[r²SCAN+rVV10] methylated amorphous SiO2 (a model of SiOCH), with 2.8 Si-CH3 and 1.4 OH per nm², carrying the product of O-H* + Ru(cymene)(chd) → O-Ru(cymene)(chd·H)*, reaction Ru(cymene)(chd·H)* + H2 → RuH(cymene)* + chd·H2, 1.45 nm² surface unit cell (remark: one patch of a glass that a learned potential made; the slab may have a lower form): d_TS(H–C) of the bond formed in the reaction = 1.63 Å, d_TS(Ru–H) of the bond formed in the reaction = 1.65 Å, transition-state distance of the cleaved H-H bond = 1.06 Å, d_TS(Ru–C) of the bond cleaved in the reaction = 2.31 Å, lower bound on the magnitude of the imaginary vibrational frequency at the transition state = 762 cm⁻¹, ZPE(TS) − ZPE(separated reactants) = 0.07 eV